the gas-phase dissociative ionization e⁻ + Ti(NH2)(NMe2) → Ti(NH2) + NMe2⁺ + 2 e⁻ by ωB97M-V//ωB97X-D3(BJ) (remark: not checked against measurements; unsure, as CCSD(T) disagrees; a structure keeps a stray imaginary mode; a ground state's spin is unsure; the ion is taken intact, though it has a lower isomer) => 0 K thermochemical threshold energy 12.29 eV
Ir4/Cu(111), unreacted with the surface by PBEsol (remark: the same calculation in r2SCAN+rVV10 missed its lab check; a larger cell may hold a lower, longer shape) => energy of the heaped or upright form less the flat-lying form 1.70 eV
beta-gallium oxide in C2/m, Ga vacancy, q = -3 defects at 1x10^20 cm^-3 on fourfold (tetrahedral) Ga sites, ignoring scattering from mobile carriers by HSE06 (partly with r2SCAN force constants) + T-matrix and Boltzmann transport (remark: the same calculation in r2SCAN missed its lab check on dopants that give free carriers; the defect's scattering is probably a little low; the change in the bonds probably reaches beyond the atoms calculated; the longest shear waves are probably too slow; a lower structure may have been missed; this charge state may not be the stable one) => mean defect scattering rate of 1 THz phonons 1.8 ns⁻¹
zinc-blende silicon carbide, Ta substituting for Si, net charge +1 e by PBEsol (remark: from a small supercell, whose images affect the defect strongly) => diagonal element of the isotropic on-site force-constant matrix of Ta 33.0 eV/Å²
clean Si-Co-Si trilayer-terminated CoSi₂(111), B atom (in B2H5; bonded to 4 H and B) of reacted B2H6 (split into B2H5 (on Co and Si) and H (on Co)), adsorbed at a surface density of 0.91 × 10¹⁴ per cm² by RPBE ΔSCF on r2SCAN+rVV10 geometries (remark: not checked against measurements; other products may be lower) => ΔBE(B 1s) vs. B bonded to 4 H and B in B₂H₆(g) after adding Φ of the adsorbate-free surface -2.30 eV
bond scission of adsorbed MoO₂F that gives MoO₂* and F* on molybdenum (321) by optB88-vdW//rev-vdW-DF2 (remark: the same calculation in rev-vdW-DF2 missed its lab check) => activation energy from the adsorbed reactant 0.20 eV
amorphous indium zinc oxide with an atomic In:Zn ratio of 1:3, O atom (bonded to 1 In and 4 Zn; 2.91 Å from the defect) at an O vacancy holding two H (charge +2; as one H on metal and a hydroxyl; the missing O was bonded to 1 In and 3 Zn; nearest metals Zn at 2.0 Å, Zn at 2.3 Å, Zn at 2.4 Å, In at 2.4 Å and Zn at 3.2 Å) by HSE06 on r2SCAN geometries (remark: such values missed their lab check; a learned potential made the glass) => oxygen-17 quadrupolar coupling C_Q 1.68 MHz
amorphous SiO₂ with a surface OH concentration of 4.1 × 10¹⁴ cm⁻², etch step (*O)2SiF(OH) + HF(g) + HF(g) → (*O)2SiF2 + HF(g) + H2O(g) (HF replacing OH, with a second HF as the proton's relay), bonded neighbors of one Si in the initial state: F (1.59 Å), O (1.59 Å), O (1.61 Å), O (1.63 Å), lateral cell area 1.45 nm² by ωB97M-V//r2SCAN+rVV10 with a CCSD(T) cluster correction (remark: not checked against measurements; one patch of a glass that a learned potential made; one site of one small amorphous model; the reference surface relaxed to a lower form; the surface is metastable, as it has a lower form) => E_ads of both molecules together before reaction (negative if bound) -0.95 eV, ΔEr from isolated reactants to desorbed products -0.26 eV, reaction energy before product desorption, relative to the separated reactants -1.15 eV, ΔE_des for both gaseous products 0.89 eV
gas-phase electron-impact dissociative ionization Si(O)H₂ + e⁻ → H⁺ + Si(O)H + 2e⁻ by ωB97M-V//ωB97X-D3(BJ) (remark: not checked against measurements) => 0 K thermochemical threshold energy 16.95 eV
β-Si₃N₄(0001) functionalized with NH₂ at 6.0/nm² and NH at 6.0/nm², band of the bend of NH bonded to two Si (the higher in wavenumber of 2 such; one mode per cell) at the reacting site before the step N-H* + Hf(NEtMe)4 → N-Hf(NEtMe)3* + HNEtMe, cell area 1.5 nm² by r2SCAN+rVV10 (remark: not checked against measurements) => infrared intensity per cell for polarization perpendicular to the surface 14 km/mol
reaction B(SH)₂(g) → B(SH)(g) + SH(g) by ωB97M-V//ωB97X-D3(BJ) (remark: not checked against measurements) => dissociation energy at 0 K 3.35 eV
amorphous InGaZnO4 of low density (5.24 g/cm³), Ga atom (bonded to 4 O at 1.83 to 1.89 Å), defect-free, quenched sample 6 by r2SCAN (remark: such values missed their lab check; a learned potential made the glass) => ⁷¹Ga NMR quadrupolar coupling parameter C_Q -18.2 MHz, EFG asymmetry parameter η 0.14